* gas-phase oxidative addition Rh(C2H4)Cp + PH3 → RhH(C2H4)(PH2)Cp: ωB97X-D3(BJ) Hirshfeld atomic charge on rhodium in reactant 1 0.31 e, separation between the P and H atoms of the second reactant's reacting bond 1.42 Å, Mayer bond order in reactant 2 of the P–H bond involved in the reaction 0.98, Hirshfeld charge at the P center of the second reactant 0.02 e